Simulation summary

formula & space group & system & theory & remark & result \\
\hline
B3P2As & I-4m2 & under uniaxial strain of -0.5% in the [100] direction & GW (G0W0@PBE) & - & calculated min. direct gap 1.801 eV \\
CrTaN2 & P4/mmm & spins ferromagnetic & DFT-LDA & - & magnetic moment 0.56 μ_B/atom \\
D019 Ir3Mo & - & - & GGA-PBE & - & calculated bandgap 0.00 eV \\
Cs2CoSe2 & Ibam & +0.8% biaxial strain in the (100) plane & GGA-PBEsol & not the ground state & calculated bandgap 0.00 eV \\
PbZrO3 & P4mm & +0.75% biaxial strain in the (001) plane & MACE-MPA-0 (machine-learned potential) & - & strain energy 0.872 meV atom⁻¹; mean in-plane stress σ_∥ (positive = tensile) 1.258 GPa \\
GeSi3 & Cmcm & - & GFN1-xTB (tight binding) & - & calculated bandgap 0.27 eV \\
Pb3ZrTi2O9 & Cmmm & at 5 GPa & r²SCAN & - & volume per atom 12.6 Å^3/atom \\
Pt2NiCu9 & P4/mmm & -3% biaxial strain in the (110) plane & r²SCAN & - & calculated bandgap 0.00 eV \\